First-principles data

With HSE06 at r2SCAN's lattice, we obtain for a nitrogen-on-boron antisite defect (N_B) in cubic boron nitride (trigonal C_3v center, charge q = +1) a ⟨d(N–N)⟩ over 3 N neighbors of the defect N of 1.459 angstrom.